DFT results

Q: What does HISS+SOC give for the (110) surface of TiIrZnGa (F-43m) (12.9 Å film)?
A: The work function is 4.52 eV.